Crystal  Space group  Case  Theory  Remark  Classical migration barrier in the [100] direction (no zero-point correction) [eV]  Diffusion barrier along [100] with r2SCAN zero-point correction [eV]
TiSi2  Fddd  phosphorus interstitial migration, at rest P takes a site of Si and pushes that atom out, with a the shortest axis and c the longest  PBEsol on rescaled r2SCAN geometries  not checked against measurements; the lowest interstitial has a host atom off its site, which may take a high barrier to reach; in the undisturbed crystal it would dissolve less, bind to vacancies more strongly and perhaps move faster; an unconverged hop may be higher  0.39  0.39